DFT results

Task: estimate the r2SCAN+rVV10 result for an orthorhombic (Pca2_1) Hf<sub>0.5</sub>Zr<sub>0.5</sub>O<sub>2</sub>(001) ferroelectric capacitor with Ti-terminated TiN(111) electrodes at zero bias (8 cation planes thick, ordered alloy, rock-salt TiN strained to fit the film, abrupt single-domain model, polarization counted from cubic fluorite, with 1/6 O added for each outermost cation at its top interface, polarized toward the top interface, at the interface that the polarization points toward) (remark: not checked against measurements; the film reconstructed here).
Answer: areal density of contacts from the film's Hf to the electrode's Ti 12.6 per nm², shortest length of contacts from the film's Hf to the electrode's Ti 2.92 Å and mean length of contacts from the film's Hf to the electrode's Ti 3.28 Å

Q: What does r2SCAN+rVV10 give for a ferroelectric Pca2_1 Hf<sub>0.5</sub>Zr<sub>0.5</sub>O<sub>2</sub>(111) film sandwiched between Ti(0001) electrodes under short-circuit conditions (6 cation planes thick, ordered alloy, hcp Ti strained to fit the film, abrupt single-domain model, polarization counted from cubic fluorite, at the interface that the polarization points away from) (remark: not checked against measurements; the electrode is strained by up to 7.9%; an electrode reconstructed)?
A: The areal density of contacts from the film's Hf to the electrode's Ti is 17.7 per nm², the shortest length of contacts from the film's Hf to the electrode's Ti is 3.03 Å and the mean length of contacts from the film's Hf to the electrode's Ti is 3.54 Å.

Q: What does r2SCAN+rVV10 give for a shorted capacitor of polar (Pca21) Hf0.5Zr0.5O2 (001) between B-ended TiB2(0001) electrodes (8 cation planes thick, ordered alloy, AlB2-type TiB2 strained to fit the film, abrupt single-domain model, polarization counted from cubic fluorite, at the interface that the polarization points toward) (remark: not checked against measurements; the film reconstructed here)?
A: The areal density of contacts from the film's Hf to the electrode's Ti is 2.5 per nm², the shortest length of contacts from the film's Hf to the electrode's Ti is 3.77 Å and the mean length of contacts from the film's Hf to the electrode's Ti is 3.79 Å.